First-principles data

formula, space group, case, functional, specific surface energy [J/m2]
HfMoN2, P-6m2, (10-10) surface, r2SCAN, 1.4
V₃Cr₂B₆ (vanadium chromium boride), Cmmm, "(111) slab, spin polarization neglected", r2SCAN, 3.0
Cu2B2Te3Se, C2, (101) surface, r2SCAN, 0.4
Mo₅Mn intermetallic, P4/mmm, (001) slab, r2SCAN, 2.5